DFT results

According to r2SCAN, antisite N on the Al sublattice (N_Al) in w-AlN (C3v-symmetric defect, net charge +2) has an interatomic distance d_N–N from the defect N, averaged over 4 adjacent N atoms of 1.572 Å and a total spin moment m_spin of 0 μB.